First-principles data

(110) Sc5SnBi4 surface (I4/m), 19.8 Å film by BEEF-vdW => mean density of states in a window of roughly ±0.2 eV centred on EF 0.395 states/eV per atom
(110) Ag7Cu3 surface (P4mm), 8.0 Å film by HSE06 (remark: doubtful) => mean density of states in a window of roughly ±0.2 eV centred on EF 0.206 states/eV per atom